Calculated properties

Within DFT (PBEsol), molybdenum replacing gallium in corundum-type gallium oxide (q = +3) is found to have a Mo self-force constant along the softest principal axis of 31.9 eV/Å², a Mo self-force constant in the principal direction of intermediate stiffness of 40.2 eV/Å² and an on-site force constant of Mo along the stiffest direction of 40.2 eV/Å².